At the HSE06 level, a substitutional Zr impurity at the Hf site (12-fold site) in Hf6VAs2 (No. 157) (sublattice concentration 1/18) shows an average DOS within approximately ±0.4 eV of the Fermi level of 0.564 states/eV per atom.
According to r2SCAN, neutral antisite Ti on the Co sublattice (8-fold site) in Ti2Co4Al3 (No. 164) (supercell size: 36 atoms) has an average DOS within approximately ±0.4 eV of the Fermi level of 0.425 states/eV per atom, a near-E_F spin polarization of 33.58 %, a total spin magnetic moment of the cell of 16.59 μ_B and a largest single-site spin moment (m_max) of 1.314 μ_B.
At the r2SCAN level, BaNb5O8 (No. 83) shows an average DOS within approximately ±0.4 eV of the Fermi level of 0.167 states/eV per atom.
According to vdW-DF-C09, a neutral C interstitial in CaAu2Zn5 (Immm) (24-atom cell) has an average DOS within approximately ±0.4 eV of the Fermi level of 0.328 states/eV per atom.